DFT results

According to HSE06, a neutral vacant Y site in a sheet of Br3Y (Br-rich environment, 32 atoms per supercell) (remark: doubtful: it includes the strain energy of another functional's geometry) has a formation energy of 2.46 eV.

According to SevenNet-0 (machine-learned potential), a neutral vacant Ag site in AgIn2Sc3 (P4/mmm, #123) (24-atom host supercell, chemical potentials taken from the elemental phases) has a formation energy of 1.16 eV.

At the LDA level, NiAs-type NbS shows a density of states within about 0.2 eV of the Fermi energy of 0.681 states/eV per atom and a ⟨vF⟩ of 5.271 10⁵ m/s.

According to PBEsol, the (110) surface of Ga3PtRu2 (P4/mmm, #123) (8.6-Å-thick slab) has a surface energy γ of 1.65 J m-2.

At the HSE06 level, the (10-10) surface of GdPdSb (P63mc, #186) (11.8-Å-thick slab) shows a calculated band-gap energy of 0.00 eV.

According to HSE06, the (110) surface of Ag4Ba3Sn2 (C2/m, #12) (8.9-Å-thick slab) has a calculated band-gap energy of 0.00 eV.

According to r2SCAN+D3(BJ)-ATM, a neutral vacant F site (site 2 of 3) in CuF6Ge (P-1, #2) (periodic cell with 32 atoms) has a total spin magnetic moment of the cell of 3 μB and a largest single-site spin moment (m_max) of 0.695 μB.

At the HISS level, the (0001) surface of Pd2SnSe3 (P-3m1) (5.0 Å film) (remark: doubtful: it includes the strain energy of another functional's geometry) shows a surface energy γ of 0.39 J m-2.